Simulation summary

Compound & Space group & System & Method & Lowest direct exciton binding energy [eV] & Energy of the first bright exciton [eV] & n at 589 nm including e–h interaction \\
\hline
SNF3 & Pnma & at 2 gigapascals & HSE06+BSE & 2.913 & 3.480 & 1.625 \\
C8H6Te2 & P21/c & - & G0W0+BSE & 0.696 & 2.659 & 2.218 \\